Simulation summary

C3H9AlO9 (R-3) / r2SCAN+rVV10 shifted to the HSE06 gap / n(0) 1.48 / electronic contribution to the dielectric constant 2.18 / index of refraction at 589 nm 1.49 / Δn(λ → ∞) 0.001 / double refraction for 589 nm light 0.001 / νd 66
Ag2SiTe3 (P21/c, monoclinic) / r2SCAN+rVV10 shifted to the HSE06 gap / n(0) 3.12 / electronic contribution to the dielectric constant 9.74 / index of refraction at 589 nm 3.78 / Δn(λ → ∞) 0.076 / double refraction for 589 nm light 0.270 / energy at which direct absorption first reaches 1 per micrometre 1.40 eV
Ga2SeS2 (Cc) / r2SCAN shifted to the HSE06 gap / n(0) 2.44 / electronic contribution to the dielectric constant 5.97 / index of refraction at 589 nm 2.61 / Δn(λ → ∞) 0.073 / double refraction for 589 nm light 0.082 / energy at which direct absorption first reaches 1 per micrometre 2.35 eV
LaAg2O4 (C2/c, monoclinic) / r2SCAN shifted to the HSE06 gap / n(0) 2.68 / electronic contribution to the dielectric constant 7.20 / index of refraction at 589 nm 2.43 / Δn(λ → ∞) 0.378 / double refraction for 589 nm light 0.725 / energy at which direct absorption first reaches 1 per micrometre 1.71 eV
MgBr6 (P-1, triclinic) / r2SCAN+rVV10 shifted to the HSE06 gap / n(0) 2.30 / electronic contribution to the dielectric constant 5.31 / index of refraction at 589 nm 2.59 / Δn(λ → ∞) 1.421 / double refraction for 589 nm light 1.972 / energy at which direct absorption first reaches 1 per micrometre 2.63 eV
PtPTe (Pbcn, orthorhombic) / r2SCAN+rVV10 shifted to the HSE06 gap / n(0) 3.54 / electronic contribution to the dielectric constant 12.5 / index of refraction at 589 nm 4.53 / Δn(λ → ∞) 0.495 / double refraction for 589 nm light 0.070 / energy at which direct absorption first reaches 1 per micrometre 2.07 eV
CaSnCl4 (C2/m, monoclinic) / r2SCAN+rVV10 shifted to the HSE06 gap / n(0) 1.93 / electronic contribution to the dielectric constant 3.71 / index of refraction at 589 nm 1.99 / Δn(λ → ∞) 0.110 / double refraction for 589 nm light 0.119 / νd 20
Pb3GaCl7 (C2/m, monoclinic) / r2SCAN shifted to the HSE06 gap + SOC / n(0) 2.14 / electronic contribution to the dielectric constant 4.59 / index of refraction at 589 nm 2.24 / Δn(λ → ∞) 0.094 / double refraction for 589 nm light 0.121 / νd 15
K2LiCdBr5 (Cmc21, orthorhombic) / r2SCAN+rVV10 shifted to the HSE06 gap / n(0) 1.78 / electronic contribution to the dielectric constant 3.17 / index of refraction at 589 nm 1.82 / Δn(λ → ∞) 0.027 / double refraction for 589 nm light 0.030 / νd 30
La3SbO7 (Cmcm, orthorhombic) / r2SCAN shifted to the HSE06 gap / n(0) 1.98 / electronic contribution to the dielectric constant 3.92 / index of refraction at 589 nm 2.01 / Δn(λ → ∞) 0.023 / double refraction for 589 nm light 0.025 / νd 41
Rb4MnBr6 (R-3c) / r2SCAN+U+rVV10 shifted to the HSE06 gap / n(0) 1.70 / electronic contribution to the dielectric constant 2.91 / index of refraction at 589 nm 1.73 / Δn(λ → ∞) 0.007 / double refraction for 589 nm light 0.007 / νd 34
HfTe3O8 (Ia-3, cubic) / r2SCAN shifted to the HSE06 gap / n(0) 2.06 / electronic contribution to the dielectric constant 4.23 / index of refraction at 589 nm 2.11 / νd 28 / energy at which direct absorption first reaches 1 per micrometre 5.26 eV / computed E_onset − Eg 0.02 eV
CaVO3 (P-1, triclinic) / r2SCAN+U shifted to the HSE06 gap / n(0) 2.49 / electronic contribution to the dielectric constant 6.22 / index of refraction at 589 nm 2.74 / Δn(λ → ∞) 0.259 / double refraction for 589 nm light 0.414 / energy at which direct absorption first reaches 1 per micrometre 1.82 eV
YSiO (R-3m, rhombohedral) / r2SCAN shifted to the HSE06 gap / n(0) 3.00 / electronic contribution to the dielectric constant 8.97 / index of refraction at 589 nm 3.60 / Δn(λ → ∞) 0.234 / double refraction for 589 nm light 0.621 / energy at which direct absorption first reaches 1 per micrometre 1.73 eV
AsSeS (C2/m) / r2SCAN+rVV10 shifted to the HSE06 gap / n(0) 3.91 / electronic contribution to the dielectric constant 15.3 / index of refraction at 589 nm 5.42 / Δn(λ → ∞) 1.122 / double refraction for 589 nm light 2.811 / energy at which direct absorption first reaches 1 per micrometre 1.24 eV
Rb3WH7 (Fmm2, orthorhombic) / r2SCAN shifted to the HSE06 gap / n(0) 1.76 / electronic contribution to the dielectric constant 3.09 / index of refraction at 589 nm 1.81 / Δn(λ → ∞) 0.010 / double refraction for 589 nm light 0.017 / energy at which direct absorption first reaches 1 per micrometre 2.91 eV
LiYPtGe (F-43m, cubic) / r2SCAN shifted to the HSE06 gap / n(0) 4.25 / electronic contribution to the dielectric constant 18.1 / index of refraction at 589 nm 4.99 / energy at which direct absorption first reaches 1 per micrometre 1.31 eV / computed E_onset − Eg 0.22 eV / energy at which direct absorption first reaches 10 per micrometre 1.37 eV
SbF3 (Ama2) / r2SCAN shifted to the HSE06 gap + SOC / n(0) 1.70 / electronic contribution to the dielectric constant 2.90 / index of refraction at 589 nm 1.73 / Δn(λ → ∞) 0.065 / double refraction for 589 nm light 0.073 / νd 34 [measured: refractive index 1.667 (at 589 nm, greatest principal value)]
C12H10ClIN2 (P-1, triclinic) / r2SCAN+rVV10 shifted to the HSE06 gap / n(0) 1.94 / electronic contribution to the dielectric constant 3.74 / index of refraction at 589 nm 2.06 / Δn(λ → ∞) 0.463 / double refraction for 589 nm light 0.539 / energy at which direct absorption first reaches 1 per micrometre 2.59 eV
CsAg2InBr6 (R3, rhombohedral) / r2SCAN+rVV10 shifted to the HSE06 gap / n(0) 2.00 / electronic contribution to the dielectric constant 4.02 / index of refraction at 589 nm 2.09 / Δn(λ → ∞) 0.009 / double refraction for 589 nm light 0.006 / energy at which direct absorption first reaches 1 per micrometre 2.86 eV
Cs2TaBr2Cl4 (I4/mmm, tetragonal) / r2SCAN+rVV10 shifted to the HSE06 gap / n(0) 1.91 / electronic contribution to the dielectric constant 3.65 / index of refraction at 589 nm 1.76 / Δn(λ → ∞) 0.081 / double refraction for 589 nm light 0.062 / energy at which direct absorption first reaches 1 per micrometre 1.53 eV
KMnInCl4 (P21/m) / r2SCAN+U+rVV10 shifted to the HSE06 gap / n(0) 1.82 / electronic contribution to the dielectric constant 3.32 / index of refraction at 589 nm 1.87 / Δn(λ → ∞) 0.049 / double refraction for 589 nm light 0.055 / νd 22
C4H6NiO6 (P21/c, monoclinic) / r2SCAN+U+rVV10 shifted to the HSE06 gap / n(0) 1.64 / electronic contribution to the dielectric constant 2.68 / index of refraction at 589 nm 1.65 / Δn(λ → ∞) 0.047 / double refraction for 589 nm light 0.051 / νd 56
TlBa2NpF8 (I-4m2, tetragonal) / r2SCAN shifted to the HSE06 gap / n(0) 1.61 / electronic contribution to the dielectric constant 2.59 / index of refraction at 589 nm 1.63 / Δn(λ → ∞) 0.010 / double refraction for 589 nm light 0.013 / νd 46
Li4In3RhO8 (R-3m, rhombohedral) / r2SCAN shifted to the HSE06 gap / n(0) 1.99 / electronic contribution to the dielectric constant 3.96 / index of refraction at 589 nm 2.03 / Δn(λ → ∞) 0.085 / double refraction for 589 nm light 0.093 / νd 32
Ca3Ce2ThAs6 (C2/m) / r2SCAN+rVV10 shifted to the HSE06 gap / n(0) 3.61 / electronic contribution to the dielectric constant 13.1 / index of refraction at 589 nm 3.00 / Δn(λ → ∞) 0.327 / double refraction for 589 nm light 0.332 / energy at which direct absorption first reaches 1 per micrometre 1.30 eV
Bi2SnF8 (C2/m, monoclinic) / r2SCAN shifted to the HSE06 gap + SOC / n(0) 1.89 / electronic contribution to the dielectric constant 3.58 / index of refraction at 589 nm 1.94 / Δn(λ → ∞) 0.033 / double refraction for 589 nm light 0.034 / νd 28
Sn(NH3)2F4 (P21/c, monoclinic) / r2SCAN+rVV10 shifted to the HSE06 gap / n(0) 1.50 / electronic contribution to the dielectric constant 2.26 / index of refraction at 589 nm 1.51 / Δn(λ → ∞) 0.005 / double refraction for 589 nm light 0.005 / νd 79
C8H12F6N3P (P-1, triclinic) / r2SCAN+rVV10 shifted to the HSE06 gap / n(0) 1.55 / electronic contribution to the dielectric constant 2.42 / index of refraction at 589 nm 1.57 / Δn(λ → ∞) 0.092 / double refraction for 589 nm light 0.099 / νd 52
Na3SiH7 (C2/m, monoclinic) / r2SCAN shifted to the HSE06 gap / n(0) 1.75 / electronic contribution to the dielectric constant 3.05 / index of refraction at 589 nm 1.79 / Δn(λ → ∞) 0.030 / double refraction for 589 nm light 0.033 / νd 22
CsMgNpF6 (Imma, orthorhombic) / r2SCAN shifted to the HSE06 gap / n(0) 1.51 / electronic contribution to the dielectric constant 2.28 / index of refraction at 589 nm 1.52 / Δn(λ → ∞) 0.033 / double refraction for 589 nm light 0.037 / νd 64
CsCaCuBr4 (P21/m, monoclinic) / r2SCAN+rVV10 shifted to the HSE06 gap / n(0) 1.82 / electronic contribution to the dielectric constant 3.32 / index of refraction at 589 nm 1.86 / Δn(λ → ∞) 0.038 / double refraction for 589 nm light 0.041 / νd 32